Simulation summary

DFT-r2SCAN gives Al4 As1 Sb3 in I-42m, No. 121 a lattice parameter a of 6.057 Å and a c-axis length of 24.15 Å. DFT-PBEsol gives Pt1 Se1 Te1 (010) in P21/m, No. 11 (9.8 Å thick film) a work function φ of 5.0 eV. DFT-PBEsol gives C3 Hf1 Si2 (100) in Imm2, No. 44 (6.4 Å thick film) a calculated minimum direct band gap of 1.005 eV. vdW-DF3-opt2 predicts that Ni1 Ti1 Zr2 (110) in P4mm, No. 99 (8.7 Å thick film) (remark: doubtful: it includes the strain energy of another functional's geometry) has an E_surf of 1.8 J m-2. DFT-PBEsol predicts that Ti4Ru in R-3m has a lowest zone-center optical phonon frequency (negative if imaginary) of 163.0 cm^-1. r2SCAN+SOC predicts that YZnGa3 in I4mm has an electronic DOS in a window of about ±0.2 eV centered on the Fermi energy of 0.202 states/eV per atom. MS0 predicts that a neutral vanadium-on-P antisite defect (9-fold site) in Hf1 P4 V6 in P-6m2, No. 187 (33-atom simulation cell, with respect to the elemental phases) (remark: doubtful: it includes the strain energy of another functional's geometry) has a formation energy of 4.2 eV. DFT (LDA) gives Ba1 Cs2 S4 Sn2 (010) in C2/m, No. 12 (4.1 Å thick film) a CBM depth below vacuum of 2.8 eV. PET-OMat-S (machine-learned potential) predicts that Co1 Si1 Ti1 in P21/m, No. 11 has a ΔEf of -0.8 eV atom⁻¹. MVS gives In4Hf2SnO12 in P1 a me* of 0.31 m_0. DFT-PBEsol predicts that a neutral Rh vacancy defect (Vac_Rh) (4-fold site) in Au1 Ga4 La2 Rh3 in P-4m2, No. 115 (30-atom simulation cell, with respect to the elemental phases) has a formation energy of 1.4 eV. OFR2 predicts that the (001) surface of Sn2HgBi2 in P-1 (23.0 Å film) has a work function φ of 4.1 eV. rSCAN gives AcZnAsO in P4/nmm (remark: doubtful: it includes the strain energy of another functional's geometry) a ΔEf of -2.1 eV atom⁻¹. MACE-MPA-0 (machine-learned potential) predicts that neutral interstitial H (H_i) in cristobalite-type germanium oxide in P41212, No. 92 (in the oxygen-rich limit, using a cell of 24 atoms) has a formation energy of 0.4 eV. DFT-PBEsol predicts that Bi1 La1 O2 Te1 in P21/m, No. 11 has a ΔEf of -2.0 eV atom⁻¹. DFT-HSE06 predicts that H6 K2 Pd1 in Fm-3m, No. 225 has a modulus of rigidity (Hill average) of 9.14 GPa, an isotropic Young's modulus in the Voigt–Reuss–Hill (VRH) scheme of 23.04 GPa, an elastic tensor component C11 of 28.13 GPa, an elastic tensor component C12 of 10.01 GPa, an elastic tensor component C44 of 9.19 GPa and a polycrystalline Poisson's ratio ν (Hill average) of 0.261.